When a Si vacancy with added 2 H near the interface of pseudomorphic Si0.5Ge0.5 on Si(001) (3.4 Å from interface 1 on the Si side) is calculated with DFT-r2SCAN (remark: one site in one model; the same calculation in HSE06 missed its lab check), the (0/-1) charge transition level above the VBM of Si0.5Ge0.5 is 0.17 eV.